ordered ZnSe₀.₂S₀.₈ in I4̄, No. 82; G0W0 with spin-orbit coupling; theoretical band gap 3.47 eV